First-principles data

| Formula | Space group | Case | Theory | Result |
|---|---|---|---|---|
| Ag3SbO4 | P4_122 | gap: HSE06, wavelength: 589, thickness: 500 | DFT-r2SCAN | computed Kane energy at the minimum direct band gap 0.00 eV |
| Y2Ti2O5S2 | I4/mmm | - | DFT-r2SCAN | computed Kane energy at the minimum direct band gap 0.00 eV |
| chalcopyrite LiAlTe2 | - | - | DFT-r2SCAN | computed Kane energy at the minimum direct band gap 0.00 eV |
| ordered Sr0.5Ca0.5CdO2 | R-3m | - | DFT-r2SCAN | computed Kane energy at the minimum direct band gap 0.02 eV |
| Cs2LiNbTe4 | Fddd | - | r²SCAN+rVV10 | computed Kane energy at the minimum direct band gap 0.16 eV |
| BaCu8Mg2V6O26 | Pm | - | r²SCAN+U | computed Kane energy at the minimum direct band gap 0.00 eV; computed blueshift of the optical absorption onset from the electronic band gap 0.42 eV; double refraction for 589 nm light 0.386; index of refraction at 589 nm 2.47 |
| Cu2BeGeS4 | I-42m | gap: HSE06, wavelength: 589, thickness: 500 | DFT-r2SCAN | computed Kane energy at the minimum direct band gap 1.19 eV |
| Mg3Te2Se | R-3m | - | DFT-r2SCAN | computed Kane energy at the minimum direct band gap 2.41 eV |
| Cu2ZnSiTe3S | Cm | - | DFT-r2SCAN | computed Kane energy at the minimum direct band gap 1.06 eV |
| Sc2S3 | Fddd | - | DFT-r2SCAN | computed Kane energy at the minimum direct band gap 0.00 eV |
| Sb4Te3S3 | Pmc21 | - | DFT-r2SCAN | computed Kane energy at the minimum direct band gap 0.31 eV |
| CaMg2H6 | P4/mmm | - | r²SCAN+rVV10 | computed Kane energy at the minimum direct band gap 0.76 eV |
| alpha-Ga2O3 | R-3c | - | DFT-r2SCAN | computed Kane energy at the minimum direct band gap 4.58 eV |
| AgPN2 | I-42d | - | DFT-r2SCAN | computed Kane energy at the minimum direct band gap 0.40 eV |
| RbPbIO6 | P6_322 | gap: HSE06, wavelength: 589, thickness: 500 | DFT-r2SCAN | computed Kane energy at the minimum direct band gap 0.02 eV |
| ordered AgAlTe0.5Se1.5 | C2 | - | DFT-r2SCAN | computed Kane energy at the minimum direct band gap 2.71 eV |
| ZrGe2O6 | Pbcn | - | DFT-r2SCAN | computed Kane energy at the minimum direct band gap 0.67 eV |
| KCuZnTe2 | I-4m2 | - | r²SCAN+rVV10 | computed Kane energy at the minimum direct band gap 0.88 eV |
| AgAlO2 | Pna21 | gap: HSE06, wavelength: 589, thickness: 500 | DFT-r2SCAN | computed Kane energy at the minimum direct band gap 0.13 eV |
| CdZn2Te3 | Cc | - | DFT-r2SCAN | computed Kane energy at the minimum direct band gap 13.83 eV |
| LaOSe | Cmce | - | DFT-r2SCAN | computed Kane energy at the minimum direct band gap 0.12 eV |
| CaBiTaO5 | P21 | gap: HSE06, wavelength: 589, thickness: 500 | DFT-r2SCAN | computed Kane energy at the minimum direct band gap 0.85 eV |
| ScGaO3 | C2/m | gap: HSE06, wavelength: 589, thickness: 500 | DFT-r2SCAN | computed Kane energy at the minimum direct band gap 1.77 eV |
| ordered SnTe0.5S0.5 | P2_1/m | gap: HSE06, wavelength: 589, thickness: 500 | r²SCAN+rVV10 | computed Kane energy at the minimum direct band gap 0.62 eV |